DFT-r2SCAN run on Li3NbS2Se2 in Cmm2, orthorhombic, under biaxial strain of -1.6% in the (100) plane finished: volume per atom = 28.4 Å3/atom
TPSSh run on C8H20AuF6N4P in C2/m, monoclinic, under 4 GPa finished: calculated bandgap energy = 4.30 eV